Computed values

| Compound | Space group | Theory | Ionization potential [eV] |
|---|---|---|---|
| tetragonal S2O5F2(110) surface | P-42_1c | r2SCAN+rVV10 | 9.4 |
| tetragonal InKTe2(100) surface | I4/mcm | r2SCAN meta-GGA | 5.6 |
| orthorhombic CuGeAsS(010) surface | Pmn2_1 | r2SCAN meta-GGA | 4.6 |
| trigonal ZnSrO2(01-12) surface | P3_121 | r2SCAN meta-GGA | 4.9 |
| tetragonal BiPbSe2F(001) surface | P4/nmm | r2SCAN+rVV10 | 5.5 |
| tetragonal ScAuBa2O4(110) surface | P4/mmm | r2SCAN meta-GGA | 4.8 |
| tetragonal Li4OCl2(001) surface | I4/mmm | r2SCAN meta-GGA | 6.1 |
| orthorhombic ScCuBaSe3(130) surface | Cmcm | r2SCAN+rVV10 | 4.1 |